Within HSE06 ΔSCF on r2SCAN geometries, an antimony dopant on a nitrogen site (Sb_N) in wurtzite gallium mononitride (P6₃mc) (charge 0, atom: N with 4 Ga at 1.96 to 1.97 Å, 5.1 Å from the defect) (remark: such values missed their lab check) is found to have a core-level N 1s binding-energy shift (relative to the perfect crystal) of 0.07 eV.
Within PBE0-D3(BJ), the gas-phase reaction Al(CH3CH(CH2)CH3)2(CH3O) → Al(CH3CH(CH2)CH3)(CH3CHCH2)(CH3O) + CH3 (remark: not checked against measurements) is found to have a reaction enthalpy at 298 K of 316.7 kJ/mol and a reaction entropy at 298 K and 1 bar of 177 J/(mol K).